When NaCl-type calcium telluride is calculated with r²SCAN+rVV10, the density is 4.35 g/cm³ and the cohesive energy is 4.29 eV/atom. As measured, it has a density of 4.33 g/cm³ (B1) and a cohesive energy of 662 kJ/mol (heats of formation).